{"compound": "intermetallic YPdCuSn2", "space_group": "I-4m2", "method": "r2SCAN", "average partial charge on yttrium by Bader partitioning [e]": 1.70, "average partial charge on palladium by Bader partitioning [e]": -0.83, "average partial charge on copper by Bader partitioning [e]": -0.20, "average partial charge on tin by Bader partitioning [e]": -0.34}
{"compound": "titanium vanadium gold nitride TiV2AuN", "space_group": "P4/mmm", "method": "r2SCAN", "average partial charge on titanium by Bader partitioning [e]": 1.56, "average partial charge on vanadium by Bader partitioning [e]": 1.16, "average partial charge on gold by Bader partitioning [e]": -1.98, "average partial charge on nitrogen by Bader partitioning [e]": -1.91}
{"compound": "cesium cerium chromium oxide CsCeCr2O8", "space_group": "C2/m", "method": "r²SCAN+U", "average partial charge on cesium by Bader partitioning [e]": 0.93, "average partial charge on cerium by Bader partitioning [e]": 2.28, "average partial charge on chromium by Bader partitioning [e]": 2.21, "average partial charge on oxygen by Bader partitioning [e]": -0.95}
{"compound": "Rb2Pb2Te2Se", "space_group": "C2/m", "method": "r²SCAN+rVV10", "average partial charge on rubidium by Bader partitioning [e]": 0.80, "average partial charge on lead by Bader partitioning [e]": 0.69, "average partial charge on tellurium by Bader partitioning [e]": -0.92, "average partial charge on selenium by Bader partitioning [e]": -1.15}
{"compound": "Cs3BP2", "space_group": "C2/c", "method": "r²SCAN+rVV10", "average partial charge on cesium by Bader partitioning [e]": 0.74, "average partial charge on boron by Bader partitioning [e]": -1.12, "average partial charge on phosphorus by Bader partitioning [e]": -0.56}
{"compound": "rubidium thallium chloride Rb3TlCl6", "space_group": "P21/c", "method": "r²SCAN+rVV10", "average partial charge on rubidium by Bader partitioning [e]": 0.87, "average partial charge on thallium by Bader partitioning [e]": 1.40, "average partial charge on chlorine by Bader partitioning [e]": -0.67}
{"compound": "C24H32CdN4O14S2", "space_group": "P-1", "method": "r²SCAN+rVV10", "average partial charge on nitrogen by Bader partitioning [e]": -1.33, "average partial charge on hydrogen by Bader partitioning [e]": 0.35, "average partial charge on cadmium by Bader partitioning [e]": 1.40, "average partial charge on carbon by Bader partitioning [e]": 0.19, "average partial charge on oxygen by Bader partitioning [e]": -1.33, "average partial charge on sulfur by Bader partitioning [e]": 3.38}
{"compound": "Er(OH)3", "space_group": "P63/m", "method": "r2SCAN", "average partial charge on erbium by Bader partitioning [e]": 2.27, "average partial charge on oxygen by Bader partitioning [e]": -1.31, "average partial charge on hydrogen by Bader partitioning [e]": 0.55}
{"compound": "C6H6Cl2N4O2", "space_group": "P-1", "method": "r²SCAN+rVV10", "average partial charge on carbon by Bader partitioning [e]": 1.15, "average partial charge on hydrogen by Bader partitioning [e]": 0.15, "average partial charge on oxygen by Bader partitioning [e]": -1.19, "average partial charge on nitrogen by Bader partitioning [e]": -1.27, "average partial charge on chlorine by Bader partitioning [e]": -0.18}
{"compound": "NpGd3O4Br4", "space_group": "Amm2", "method": "r²SCAN+rVV10", "average partial charge on gadolinium by Bader partitioning [e]": 2.10, "average partial charge on neptunium by Bader partitioning [e]": 2.08, "average partial charge on oxygen by Bader partitioning [e]": -1.35, "average partial charge on bromine by Bader partitioning [e]": -0.75}
{"compound": "intermetallic La2CuAg2", "space_group": "Amm2", "method": "r2SCAN", "average partial charge on lanthanum by Bader partitioning [e]": 1.37, "average partial charge on copper by Bader partitioning [e]": -0.70, "average partial charge on silver by Bader partitioning [e]": -1.02}
{"compound": "intermetallic Ba5Sn2Bi", "space_group": "I4/mcm", "method": "r2SCAN", "average partial charge on barium by Bader partitioning [e]": 1.12, "average partial charge on tin by Bader partitioning [e]": -1.71, "average partial charge on bismuth by Bader partitioning [e]": -1.95}
{"compound": "C6H8FeN10O2S2", "space_group": "C2/c", "method": "r²SCAN+rVV10", "average partial charge on iron by Bader partitioning [e]": 1.70, "average partial charge on carbon by Bader partitioning [e]": 0.87, "average partial charge on oxygen by Bader partitioning [e]": -1.26, "average partial charge on nitrogen by Bader partitioning [e]": -0.82, "average partial charge on hydrogen by Bader partitioning [e]": 0.41, "average partial charge on sulfur by Bader partitioning [e]": 0.24}
{"compound": "potassium yttrium niobium fluoride KYNb6F18", "space_group": "R3", "method": "r2SCAN", "average partial charge on potassium by Bader partitioning [e]": 0.93, "average partial charge on yttrium by Bader partitioning [e]": 2.42, "average partial charge on niobium by Bader partitioning [e]": 1.68, "average partial charge on fluorine by Bader partitioning [e]": -0.75}
{"compound": "V3Sc2Na3O12 garnet", "method": "r2SCAN", "average partial charge on sodium by Bader partitioning [e]": 0.90, "average partial charge on scandium by Bader partitioning [e]": 2.16, "average partial charge on vanadium by Bader partitioning [e]": 2.28, "average partial charge on oxygen by Bader partitioning [e]": -1.15}
{"compound": "intermetallic Mg12Zn6Ga", "space_group": "R-3", "method": "r2SCAN", "average partial charge on magnesium by Bader partitioning [e]": 1.33, "average partial charge on zinc by Bader partitioning [e]": -2.09, "average partial charge on gallium by Bader partitioning [e]": -3.45}